{"formula": "Mo", "sg": "Im-3m", "case": "(110) surface, 15.7 Å film", "xc": "PBE", "computed Eg [eV]": 0.00, "lab value": "bulk Mo (Im-3m): band gap = 0 eV (a metal, no gap)"}